a-SiO2 (4.1 OH/nm²), reaction O-H* + Mo(NtBu)2(NMe2)2 → O-Mo(NtBu)2(NMe2)* + HNMe2 (Mo(NtBu)2(NMe2)2 = bis(tert-butylimido)bis(dimethylamido)molybdenum) at a full inhibitor layer of acetic acid (bound by AcOH + OH* → C2H3O2* + H2O; 3.4 per nm²), surface cell area 1.45 nm², p = 10 Pa / transition-state theory on ωB97M-V//r2SCAN+rVV10 (remark: not checked against measurements; an unconfirmed saddle; one patch of a glass that a learned potential made; the separated products may be too high; the slab has a lower form; with estimated vibrations) / log10 of the net rate per site in s⁻¹, ignoring competing reactions (150 °C): -1.5 / log10 of the net rate per site in s⁻¹, ignoring competing reactions (250 °C): -2.4 / log10 of the net rate per site in s⁻¹, ignoring competing reactions (350 °C): -3.0